| Crystal | Theory | Remark | Thermochemical threshold at 0 K [eV] |
|---|---|---|---|
| gas-phase dissociative ionization e⁻ + SiH2(nBu) → SiH(nBu)⁺ + H + 2 e⁻ | CCSD(T)//ωB97X-D3(BJ) | not checked against measurements | 10.48 |